Simulation summary

formula, space group, system, measured, functional, result
CsWO3(OH), P21, -, -, r²SCAN, V/N 15.6 A^3/atom
trigonal CdNiF6 (cadmium nickel fluoride), P312, -, -, r2SCAN+U, D_calc 4.75 g/cm3; energy relative to competing phases 8 meV atom⁻¹
orthorhombic intermetallic RbHg2, Imma, -, -, r²SCAN, "energy width ΔE of the transparent range above the lowest plasmon resonance 0.00 eV; spectral bandwidth of optical hyperbolicity 0.05 eV; CIE 1976 a,b chroma 22; L* value 52; redness (a*) 5; CIE 1976 colour parameter b* -21"
orthorhombic Nb8S (niobium sulfide), Amm2, -, -, r²SCAN, majority-minus-minority spin polarisation of the current 0.0 %; minimum plasma energy ħω_p over all directions 2.28 eV; maximum plasma frequency over all directions 5.83 eV; ρλ figure of merit 8.7 10⁻¹⁶ Ω m²; ρλ product along the best axis 6.0 10⁻¹⁶ Ω m²; ρλ figure of merit along the least favorable axis 34.1 10⁻¹⁶ Ω m²
monoclinic LiBH3, C2/m, -, -, PBEsol, calculated band-gap energy 4.82 eV
CsInSi2S6, I4/mcm, -, -, r2SCAN+rVV10, ΔE_f -0.92 eV/atom
orthorhombic YSc2OsC4 (yttrium scandium osmium carbide), Immm, -, -, BEEF-vdW, magnetic moment per atom 0.00 μB per atom
anatase TiO2, I41/amd, -, "hole mass = 0.8 m_e (anatase, 298 K)", r²SCAN, highest hole effective mass in any crystal direction 2.20 mₑ; splitting between the top two valence bands at the VBM 0.20 eV; minimum interband spacing to the next-higher band over near-edge electron states 0.50 eV; minimum VB1–VB2 splitting over states near the VBM 0.00 eV
rhombohedral ThMgH6 (thorium magnesium hydride), R-3m, "temperature: 600, doping: 21", -, r²SCAN, "conductivity effective mass m*_c at 600 K for an electron concentration of 10²¹ cm⁻³ 0.75 mₑ; electron complexity factor at 600 K and n = 10²¹ cm⁻³ 5.8; best-axis power factor S²σ at optimal electron doping at 600 K for a relaxation time of 10 fs 60.6 μW/(cm K²); m*_cond (p = 10²¹ cm⁻³, T = 600 K) 1.40 mₑ; hole complexity factor at 600 K and p = 10²¹ cm⁻³ 7.1; p-type PF_max (best axis, 600 K, τ = 10 fs) 89.2 μW/(cm K²)"
hexagonal intermetallic HfBeZn, P63/mmc, -, -, r²SCAN, D_calc 9.47 g/cm3; energy relative to competing phases 54 meV atom⁻¹; E_coh 4.10 eV/atom; Fermi-level density of states 0.50 per eV per atom
BeTe, F-43m, carriers: holes, -, "PBEsol, with HSE06's band energies", "μ_h (best axis, full matrix elements) 520 cm2/V·s; hole weighted mobility μ_w (mobility × DOS mass^(3/2)) 260 cm2/V·s; hole transport relaxation time τ_h 120 fs; magnitude of the Seebeck coefficient at a hole concentration of 10¹⁸ cm⁻³ in that model 380 μV K⁻¹; acoustic-phonon contribution to the hole resistivity, to the nearest 5% 30 %; hole DOS effective mass from the HSE06 band structure 0.64 mₑ"
CsGeBr3, Cmc21, -, -, r²SCAN, D_calc 3.83 g/cm3; energy relative to competing phases 21 meV atom⁻¹; E_coh 2.93 eV/atom
cubic YSb3 (yttrium antimonide), Pm-3m, -, -, r²SCAN, D_calc 7.00 g/cm3; energy relative to competing phases 318 meV atom⁻¹; E_coh 3.32 eV/atom; Fermi-level density of states 0.58 per eV per atom
rhombohedral GaS (gallium sulfide), R-3m, -, -, "r2SCAN with independent particles and vdW-DF-cx's gap, where absorption reaches 1 per μm", photon energy at α = 1 × 10⁴ cm⁻¹ 2.00 eV
NaGaSe2, Fdd2, -, -, r2SCAN+rVV10, V/N 24.9 A^3/atom
CaAu2Al, P63/mmc, -, -, r2SCAN+rVV10, V/N 20.4 A^3/atom